Calculated properties

the gas-phase reaction La(dmap)3 → La(dmap)2 + dmap, dmap: 1-dimethylamino-2-propoxo by a collision-limit estimate on ωB97M-V//PBE0-D3(BJ) (remark: not checked against measurements; the functionals disagree widely) -> log10 k_∞ (s⁻¹), upper bound, 200 °C -37.7, log10 k_∞ (s⁻¹), upper bound, 300 °C -27.5, log10 k_∞ (s⁻¹), upper bound, 400 °C -20.2
gas-phase reaction GeCl(OH)3 → Ge(OH)3 + Cl by a collision-limit estimate on PBE0-D3(BJ) (remark: not checked against measurements) -> log10 k_∞ (s⁻¹), upper bound, 200 °C -26.7, log10 k_∞ (s⁻¹), upper bound, 300 °C -19.0, log10 k_∞ (s⁻¹), upper bound, 400 °C -13.6
gas-phase reaction GeH2(NMe2)2 → GeH2(NMe2) + NMe2 by a collision-limit estimate on ωB97M(2)//PBE0-D3(BJ) (remark: not checked against measurements) -> log10 k_∞ (s⁻¹), upper bound, 200 °C -13.2, log10 k_∞ (s⁻¹), upper bound, 300 °C -7.3, log10 k_∞ (s⁻¹), upper bound, 400 °C -3.3
gas-phase reaction SiF3(OSiH3) → SiF2(OSiH3) + F by a collision-limit estimate on CCSD(T)//PBE0-D3(BJ) (remark: not checked against measurements) -> log10 k_∞ (s⁻¹), upper bound, 200 °C -58.4, log10 k_∞ (s⁻¹), upper bound, 300 °C -45.2, log10 k_∞ (s⁻¹), upper bound, 400 °C -35.9
gas-phase reaction In(iPr-fmd)3 → In(iPr-fmd)2 + iPr-fmd, iPr-fmd: N,N'-diisopropylformamidinato by a collision-limit estimate on PBE0-D3(BJ) (remark: not checked against measurements) -> log10 k_∞ (s⁻¹), upper bound, 200 °C -13.6, log10 k_∞ (s⁻¹), upper bound, 300 °C -7.2, log10 k_∞ (s⁻¹), upper bound, 400 °C -2.7
gas-phase reaction GeH2(py) → GeH2 + pyridine, py: pyridine by a collision-limit estimate on ωB97M(2)//PBE0-D3(BJ) (remark: not checked against measurements) -> log10 k_∞ (s⁻¹), upper bound, 200 °C 5.1, log10 k_∞ (s⁻¹), upper bound, 300 °C 7.1, log10 k_∞ (s⁻¹), upper bound, 400 °C 8.6
gas-phase reaction Si(NHtBu)4 → Si(NHtBu)3 + NHtBu by a collision-limit estimate on ωB97M-V//PBE0-D3(BJ) (remark: not checked against measurements) -> log10 k_∞ (s⁻¹), upper bound, 200 °C -27.8, log10 k_∞ (s⁻¹), upper bound, 300 °C -19.2, log10 k_∞ (s⁻¹), upper bound, 400 °C -13.2
gas-phase reaction GeMe3Cl → GeMe3 + Cl by a collision-limit estimate on PBE0-D3(BJ) (remark: not checked against measurements) -> log10 k_∞ (s⁻¹), upper bound, 200 °C -30.7, log10 k_∞ (s⁻¹), upper bound, 300 °C -22.4, log10 k_∞ (s⁻¹), upper bound, 400 °C -16.6
gas-phase reaction SeH(iPr) → SeH + iPr by a collision-limit estimate on ωB97M(2)//PBE0-D3(BJ) (remark: not checked against measurements) -> log10 k_∞ (s⁻¹), upper bound, 200 °C -10.9, log10 k_∞ (s⁻¹), upper bound, 300 °C -5.9, log10 k_∞ (s⁻¹), upper bound, 400 °C -2.4
gas-phase reaction AlI2 → AlI + I by a collision-limit estimate on PBE0-D3(BJ) (remark: not checked against measurements) -> log10 k_∞ (s⁻¹), upper bound, 200 °C -4.4, log10 k_∞ (s⁻¹), upper bound, 300 °C -1.0, log10 k_∞ (s⁻¹), upper bound, 400 °C 1.4
the gas-phase reaction TePh2 → TePh + Ph by a collision-limit estimate on CCSD(T)//PBE0-D3(BJ) (remark: not checked against measurements) -> log10 k_∞ (s⁻¹), upper bound, 200 °C -10.7, log10 k_∞ (s⁻¹), upper bound, 300 °C -5.5, log10 k_∞ (s⁻¹), upper bound, 400 °C -1.9
the gas-phase reaction [VH4]2 → 2 VH4 by a collision-limit estimate on CCSD(T)//PBE0-D3(BJ) (remark: not checked against measurements; a large T1 diagnostic; a species has a lower, rearranged form) -> log10 k_∞ (s⁻¹), upper bound, 200 °C -14.4, log10 k_∞ (s⁻¹), upper bound, 300 °C -8.8, log10 k_∞ (s⁻¹), upper bound, 400 °C -4.9